Simulation summary

## CaVSbO6 (P-31c, no. 163), CB electrons
r2SCAN + spin-orbit coupling results
Seebeck coefficient at 900 K and a carrier concentration of 1e+18 cm⁻³: -724 μV/K
Seebeck coefficient at 900 K and a carrier concentration of 1e+19 cm⁻³: -526 μV/K
Seebeck coefficient at 900 K and a carrier concentration of 1e+20 cm⁻³: -329 μV/K
Seebeck coefficient at 900 K and a carrier concentration of 1e+21 cm⁻³: -145 μV/K

## TiPtGa (P6_3/mmc, no. 194)
r2SCAN meta-GGA results
frequency-pressure slope of the highest phonon mode: 2.1 cm-1/GPa
−∂ln ν/∂ln V for the topmost phonon mode: 1.21
minimum mode Grüneisen parameter γ_min (ω ≥ 50 cm-1): -0.3
bulk modulus: 159 GPa

## SrMnSbO6 (P312), at 300 K
r2SCAN+U results
lattice thermal conductivity along the a axis: 3.1 W/m-K
lattice thermal conductivity κl in the b direction: 3.1 W/m-K
lattice thermal conductivity κl in the c direction: 2.5 W/m-K

## BaSr3Ti4O12 (P4/mmm), holes
HSE06 + spin-orbit coupling results
maximum power factor divided by relaxation time at 300 K: 28 ×10¹⁰ W/(m K² s)
maximum power factor divided by relaxation time at 600 K: 56 ×10¹⁰ W/(m K² s)
maximum power factor divided by relaxation time at 900 K: 80 ×10¹⁰ W/(m K² s)

## Au2SbS2 (C2/m, no. 12), CB electrons
HSE06 + spin-orbit coupling results
Seebeck coefficient at 300 K and a carrier concentration of 1e+18 cm⁻³: -484 μV/K
Seebeck coefficient at 300 K and a carrier concentration of 1e+19 cm⁻³: -286 μV/K
Seebeck coefficient at 300 K and a carrier concentration of 1e+20 cm⁻³: -98 μV/K

## MgGaCrS4 (Imma)
r2SCAN meta-GGA results
volume: 19.2 Å3/atom

## Cu2ZnSiTeS3 (Cm)
r2SCAN meta-GGA results
electron Fröhlich parameter αe: 0.308
polaron binding energy for electrons: 11 meV
polaron effective mass m*p (electron): 0.25 m₀
averaged LO-phonon energy ELO: 35 meV

## wolframite nickel tungstate
r2SCAN+U results
percentage lattice strain Δa/a at 1% volume dilatation: 0.41
Δb/b (%) per 1% ΔV/V: 0.33
percentage change in lattice constant c for a volume change of 1%: 0.27

## C8H5N4NaO4 (P-1, no. 2), hole transport
r2SCAN + spin-orbit coupling results
remark: The holes are so heavy that they may hop rather than move in bands, which the calculation assumes
Seebeck coefficient at 300 K and a carrier concentration of 1e+18 cm⁻³: 773 μV/K
Seebeck coefficient at 300 K and a carrier concentration of 1e+19 cm⁻³: 574 μV/K
Seebeck coefficient at 300 K and a carrier concentration of 1e+20 cm⁻³: 376 μV/K
Seebeck coefficient at 300 K and a carrier concentration of 1e+21 cm⁻³: 178 μV/K

## In2Te5 (I4/m), at 300 K
r2SCAN+rVV10 results
phonon frequency at 50% of cumulative κ_lat (grain size 100 nm): 33 cm⁻¹
phonon frequency at 90% of cumulative κ_lat (grain size 100 nm): 75 cm⁻¹

## Y2Ni2Sn (Immm)
r2SCAN meta-GGA results
relative increase in electrical resistivity with temperature at 300 K: 0.35 % per K
resistivity ρ at T = 77 K: 6.9 μΩ cm
lowest 8 nm nanowire resistivity among the three axes at 300 K: 42 μΩ cm
current-weighted MFP at 300 K: 4.7 nm
Drude relaxation time at 300 K: 9.9 fs
Wiedemann–Franz electronic thermal conductivity at 300 K: 20 W/m-K

## Na2MnCr2Se6 (C2/m, no. 12), evaluated at temperature T = 600 K
r2SCAN meta-GGA results
phonon frequency at 50% of cumulative κ_lat (grain size 100 nm): 69 cm⁻¹
phonon frequency at 90% of cumulative κ_lat (grain size 100 nm): 149 cm⁻¹

## Y4O4Se3 (Amm2, no. 38)
r2SCAN meta-GGA results
ω_max: 590 cm⁻¹
maximum longitudinal phonon frequency at the Gamma point: 553 cm⁻¹

## Sr2HfS4 (Pbam, no. 55), evaluated at temperature T = 300 K
r2SCAN+rVV10 results
heat-carrier mean free path (median): 13 nm
median speed of heat-carrying phonons: 2.2 km s⁻¹
median lifetime of heat-carrying phonons: 6.5 ps

## half-Heusler YPdSb (F-43m, no. 216), evaluated at temperature T = 600 K
r2SCAN meta-GGA results
frequency at 50% cumulative lattice thermal conductivity: 65 cm⁻¹
frequency at 90% cumulative lattice thermal conductivity: 122 cm⁻¹

## Ag3VS4 (P-43m, no. 215)
r2SCAN meta-GGA results
remark: signs depend on the cell's orientation
nonlinear optical coefficient d14: 2.26 pm/V

## half-Heusler TiNiSb
r2SCAN meta-GGA results
average on-site force constant of Ti: 114 N/m
average on-site force constant of Ni: 106 N/m
average on-site force constant of Sb: 172 N/m

## melilite-type Nd2Be2SiO7
r2SCAN meta-GGA results
one-dimensional r.m.s. amplitude of vibration of neodymium atoms at 0 K: 0.030 Å
one-dimensional r.m.s. amplitude of vibration of beryllium atoms at 0 K: 0.058 Å
one-dimensional r.m.s. amplitude of vibration of silicon atoms at 0 K: 0.039 Å
one-dimensional r.m.s. amplitude of vibration of oxygen atoms at 0 K: 0.053 Å

## ordered Rb1.5K0.5S (P-4m2, no. 115), evaluated at temperature T = 300 K
r2SCAN+rVV10 results
lattice thermal conductivity κL of an individual 100 nm crystallite along the a axis: 1.4 W/m-K
single-grain lattice thermal conductivity κl (b axis, 100 nm grain): 1.4 W/m-K
lattice thermal conductivity κL of an individual 100 nm crystallite along the c axis: 1.3 W/m-K

## MgMnGa4Se8 (P-4, no. 81)
r2SCAN+rVV10 results
ω_max: 316 cm⁻¹
maximum longitudinal phonon frequency at the Gamma point: 315 cm⁻¹
average phonon frequency ⟨ω⟩: 166 cm⁻¹
Debye characteristic temperature from the first moment of the phonon spectrum: 318 K
width of the largest phonon bandgap: 15 cm⁻¹
zero-point vibrational energy: 30.8 meV atom⁻¹

## MnGaCr4S8 (F-43m), at 600 K
r2SCAN meta-GGA results
remark: metallic, and in good metals electrons carry most of the heat; the lattice part leaves out scattering by electrons, so may be too high
phononic part of the thermal conductivity: 5.0 W/m-K
lattice thermal conductivity κl in the absence of isotopic disorder: 5.0 W/m-K
lattice thermal conductivity including grain-boundary scattering (100 nm grains): 3.2 W/m-K
phonon thermal diffusivity Dph: 2.3 mm²/s
CV/V: 2.21 MJ/(m³ K)
Cv-weighted anharmonic phonon linewidth as % of frequency: 1.9

## SrCu2O3 (Cmmm)
r2SCAN meta-GGA results
RMS atomic displacement (O, a axis, 298 K): 0.076 Å
root-mean-square displacement of oxygen atoms along b at 298 K: 0.071 Å
rms thermal displacement of O atoms parallel to c at 298 K: 0.121 Å

## NaLiNi(PO4)F (P2_1/c, no. 14)
r2SCAN+U results
one-dimensional r.m.s. amplitude of vibration of sodium atoms at 0 K: 0.068 Å
one-dimensional r.m.s. amplitude of vibration of lithium atoms at 0 K: 0.084 Å
one-dimensional r.m.s. amplitude of vibration of nickel atoms at 0 K: 0.040 Å
one-dimensional r.m.s. amplitude of vibration of phosphorus atoms at 0 K: 0.040 Å
one-dimensional r.m.s. amplitude of vibration of oxygen atoms at 0 K: 0.059 Å
one-dimensional r.m.s. amplitude of vibration of fluorine atoms at 0 K: 0.059 Å

## AgMgAlF6 (P-31c, no. 163), CB electrons
HSE06 + spin-orbit coupling results
Seebeck coefficient at 300 K and a carrier concentration of 1e+18 cm⁻³: -424 μV/K
Seebeck coefficient at 300 K and a carrier concentration of 1e+19 cm⁻³: -231 μV/K
Seebeck coefficient at 300 K and a carrier concentration of 1e+20 cm⁻³: -77 μV/K